Task: estimate the HSE06 result for the Mg_C-B_C complex in C (carbon) in Fd-3m (most favourable atomic arrangement for each defect charge).
Answer: relaxation volume (charge -1, Fermi level at the valence band top) 11.2 Å³, relaxation volume (charge -1, Fermi level at the conduction band bottom) 10.3 Å³, slope of the formation energy with tensile biaxial strain in the (001) plane (charge -1, Fermi level at the valence band top) -578 meV/%, slope of the formation energy with tensile strain under uniaxial stress along [110] (charge -1, Fermi level at the valence band top, minimum over orientations) -333 meV/% and slope of the formation energy with tensile strain under uniaxial stress along [110] (charge -1, Fermi level at the valence band top, maximum over orientations) -239 meV/%

Q: What does r2SCAN give for a Cl_i center in B1 magnesia (lowest-energy structure on the migration pathway) (remark: not checked against measurements)?
A: The relaxation volume (charge +1, Fermi level at the valence band top) is 27.7 Å³ and the relaxation volume (charge +1, Fermi level at the conduction band bottom) is 37.6 Å³.

Q: What does DD-r2SCAN give for the V_N-Ga_Al complex in 2H-aluminum nitride (most favourable atomic arrangement for each defect charge) (remark: not checked against measurements)?
A: The relaxation volume (charge +1, Fermi level at the valence band top) is 0.7 Å³, the relaxation volume (charge +1, Fermi level at the conduction band bottom) is 7.7 Å³, the slope of the formation energy with tensile biaxial strain in the (001) plane (charge +1, Fermi level at the valence band top) is 102 meV/%, the slope of the formation energy with tensile strain under uniaxial stress along [100] (charge +1, Fermi level at the valence band top, minimum over orientations) is 23 meV/% and the slope of the formation energy with tensile strain under uniaxial stress along [100] (charge +1, Fermi level at the valence band top, maximum over orientations) is 43 meV/%.

Task: estimate the HSE06 result for an Ag_i center in hexagonal gallium(III) nitride (most favourable atomic arrangement for each defect charge) (remark: not checked against measurements).
Answer: relaxation volume (charge +2, Fermi level at the valence band top) 20.5 Å³, relaxation volume (charge +2, Fermi level at the conduction band bottom) 32.7 Å³, slope of the formation energy with tensile biaxial strain in the (001) plane (charge +2, Fermi level at the valence band top) -385 meV/%, slope of the formation energy with tensile strain under uniaxial stress along [100] (charge +2, Fermi level at the valence band top, minimum over orientations) -135 meV/% and slope of the formation energy with tensile strain under uniaxial stress along [100] (charge +2, Fermi level at the valence band top, maximum over orientations) -123 meV/%

Task: estimate the HSE06 result for the H_i-Si_Hf complex in polar orthorhombic hafnium dioxide in Pca21 (most favourable atomic arrangement for each defect charge) (remark: not checked against measurements).
Answer: relaxation volume (charge -1, Fermi level at the valence band top) 7.5 Å³, relaxation volume (charge -1, Fermi level at the conduction band bottom) 6.1 Å³, slope of the formation energy with tensile biaxial strain in the (001) plane (charge -1, Fermi level at the valence band top) -172 meV/% and slope of the formation energy with tensile strain under uniaxial stress along [100] (charge -1, Fermi level at the valence band top) -32 meV/%

Task: estimate the DD-r2SCAN result for a Co_Si center in sinoite (disilicon dinitride oxide) (most favourable atomic arrangement for each defect charge) (remark: not checked against measurements).
Answer: relaxation volume (charge -2, Fermi level at the valence band top) 15.0 Å³ and relaxation volume (charge -2, Fermi level at the conduction band bottom) -5.3 Å³

Q: What does DD-r2SCAN give for the V_Y-F_O complex in cubic yttrium(III) oxide in Ia-3 (most favourable atomic arrangement for each defect charge) (remark: not checked against measurements)?
A: The relaxation volume (charge -2, Fermi level at the valence band top) is 10.5 Å³, the relaxation volume (charge -2, Fermi level at the conduction band bottom) is 1.2 Å³, the slope of the formation energy with tensile biaxial strain in the (001) plane (charge -2, Fermi level at the valence band top, minimum over orientations) is -119 meV/%, the slope of the formation energy with tensile biaxial strain in the (001) plane (charge -2, Fermi level at the valence band top, maximum over orientations) is -87 meV/%, the slope of the formation energy with tensile strain under uniaxial stress along [110] (charge -2, Fermi level at the valence band top, minimum over orientations) is -86 meV/% and the slope of the formation energy with tensile strain under uniaxial stress along [110] (charge -2, Fermi level at the valence band top, maximum over orientations) is 11 meV/%.

Task: estimate the DD-r2SCAN result for a V_O center in cuprite (dicopper oxide) (most favourable atomic arrangement for each defect charge) (remark: not checked against measurements).
Answer: relaxation volume (charge 0) -18.9 Å³, slope of the formation energy with tensile biaxial strain in the (001) plane (charge 0) 37 meV/% and slope of the formation energy with tensile strain under uniaxial stress along [110] (charge 0) 11 meV/%

Q: What does HSE06 give for Nb on Si's site in beta-Si3N4 in P63/m (in its lowest form at each charge) (remark: not checked against measurements)?
A: The relaxation volume (charge 0) is 10.5 Å³.

Q: What does RPBE give for Pd on Ru's site in B2 RuAl in Pm-3m (remark: not checked against measurements)?
A: The relaxation volume is 1.2 Å³, the slope of the formation energy with tensile biaxial strain in the (001) plane is -16 meV/% and the slope of the formation energy with tensile strain under uniaxial stress along [100] is -5 meV/%.

Q: What does RPBE give for a Nb_Sc center in L12 scandium trialuminide (remark: not checked against measurements)?
A: The relaxation volume is -7.2 Å³, the slope of the formation energy with tensile biaxial strain in the (001) plane is 58 meV/% and the slope of the formation energy with tensile strain under uniaxial stress along [100] is 24 meV/%.

Q: What does r2SCAN give for Os on Zr's site in monoclinic ZrO2 in P21/c (in its lowest form at each charge) (remark: not checked against measurements)?
A: The relaxation volume (charge 0) is -0.8 Å³.

Task: estimate the r2SCAN result for O at a vacancy trap on the Ti sublattice of TiB2 (titanium diboride) in P6/mmm (nearest neighbors of O: 2 B) (remark: rough, from a coarse k-mesh).
Answer: relaxation volume 3.5 Å³

Q: What does RPBE give for Cu on Ni's site in B2 NiAl in Pm-3m (remark: not checked against measurements)?
A: The relaxation volume is 2.2 Å³, the slope of the formation energy with tensile biaxial strain in the (001) plane is -14 meV/% and the slope of the formation energy with tensile strain under uniaxial stress along [100] is -4 meV/%.

Q: What does r2SCAN give for P at a vacancy trap on the Ti sublattice of TiSi2 (titanium disilicide) in Fddd (P coordinated by 7 Si and 4 Ti, one Si atom displaced from its own site onto the Ti sublattice) (remark: rough, from a coarse k-mesh)?
A: The relaxation volume is 1.0 Å³.

Task: estimate the DD-r2SCAN result for a Zn_i center in diamond-cubic germanium (most favourable atomic arrangement for each defect charge).
Answer: relaxation volume (charge +1, Fermi level at the valence band top) 17.4 Å³, relaxation volume (charge +1, Fermi level at the conduction band bottom) 25.2 Å³, slope of the formation energy with tensile biaxial strain in the (001) plane (charge +1, Fermi level at the valence band top) -104 meV/% and slope of the formation energy with tensile strain under uniaxial stress along [110] (charge +1, Fermi level at the valence band top) -51 meV/%